tetragonal CoRh₂Hf₃ (P4/mmm, No. 123), substitutional iridium impurity at the rhodium site, Ir doping level: 25%; PBEsol+DMFT (remark: doubtful: the result may owe much to the strain of another method's geometry); largest lasting moment of a d shell in the paramagnet: 0.563 μB; largest instantaneous moment of a d shell: 1.520 μB
trigonal VWS₃Te (P3m1, No. 156), substitutional arsenic impurity at the sulfur site (site 5 of 6), 1/18 substitution; PBEsol+DMFT; largest lasting moment of a d shell in the paramagnet: 0.671 μB; largest instantaneous moment of a d shell: 1.924 μB
TiPd2Zn3 (P4mm); PBEsol+DMFT; largest lasting moment of a d shell in the paramagnet: 0.481 μB; largest instantaneous moment of a d shell: 1.757 μB
tetragonal PdPtFe₂Si₂ (P4mm, No. 99); PBEsol+DMFT; largest lasting moment of a d shell in the paramagnet: 1.481 μB; largest instantaneous moment of a d shell: 2.128 μB
triclinic SnMnCs₂Te₄ (P1̄, No. 2); PBEsol+DMFT; largest lasting moment of a d shell in the paramagnet: 4.803 μB; largest instantaneous moment of a d shell: 4.824 μB
antifluorite Mg2Ge (Fm-3m), Mo substituting for Mg, 1 in 32; PBEsol+DMFT; largest lasting moment of a d shell in the paramagnet: 2.734 μB; largest instantaneous moment of a d shell: 3.109 μB
tetragonal Co₈Ru₂ZrHf (P4̄m2, No. 115); PBEsol+DMFT; largest lasting moment of a d shell in the paramagnet: 0.616 μB; largest instantaneous moment of a d shell: 1.571 μB; mass enhancement of the quasiparticles: 1.818
CoTe (P4/nmm), Br substituting for Te, 1 in 16; PBEsol+DMFT; largest lasting moment of a d shell in the paramagnet: 0.463 μB; largest instantaneous moment of a d shell: 1.489 μB
cubic Sn₂Ti₆O (Fm3̄m, No. 225); PBEsol+DMFT; largest lasting moment of a d shell in the paramagnet: 0.335 μB; largest instantaneous moment of a d shell: 1.684 μB; mass enhancement of the quasiparticles: 1.405
hexagonal Cu₄PtLa (P6̄m2, No. 187), substitutional nickel impurity at the platinum site, 1/6 substitution; PBEsol+DMFT; largest lasting moment of a d shell in the paramagnet: 0.055 μB; largest instantaneous moment of a d shell: 0.986 μB
BaRhTeO6 (P312), (11-20) surface, 7.8 Å film; PBEsol+DMFT; largest lasting moment of a d shell in the paramagnet: 0.506 μB; largest instantaneous moment of a d shell: 1.324 μB
Ti4FeZn (P4/mmm), (110) surface, 4.2 Å film; PBEsol+DMFT; largest lasting moment of a d shell in the paramagnet: 0.601 μB; largest instantaneous moment of a d shell: 1.804 μB; mass enhancement of the quasiparticles: 1.485
tetragonal Hg₂CrCs₂Br₄ (I4/mmm, No. 139), substitutional cadmium impurity at the mercury site, 1/8 substitution; PBEsol+DMFT; largest lasting moment of a d shell in the paramagnet: 3.961 μB; largest instantaneous moment of a d shell: 4.033 μB
tetragonal GaRh₃ (I4/mmm, No. 139), (100) face, 3.8 Å thick layer; PBEsol+DMFT; largest lasting moment of a d shell in the paramagnet: 0.223 μB; largest instantaneous moment of a d shell: 1.298 μB; mass enhancement of the quasiparticles: 1.318
L21 GaMnCo₂; PBEsol+DMFT; largest lasting moment of a d shell in the paramagnet: 3.295 μB; largest instantaneous moment of a d shell: 3.507 μB
Mn2IrCo2PtGa2 (P-4m2), neutral Ir-on-Co antisite (site 2 of 2), 32-atom cell; PBEsol+DMFT; largest lasting moment of a d shell in the paramagnet: 3.667 μB; largest instantaneous moment of a d shell: 3.811 μB